Computed values

r2SCAN+rVV10 run on Cd₃Zn₄Se₇ (R3, no. 146) finished: reciprocal of the direction-averaged inverse hole effective mass = 0.257 m0
DFT (r2SCAN) run on Ti2Ni2GeSi (R3m) finished: reciprocal of the direction-averaged inverse hole effective mass = 0.866 m0